Calculated properties

TaVIr6Al4 (I4/mmm) by SOGGA -> Debye temperature from elastic constants 433.8 K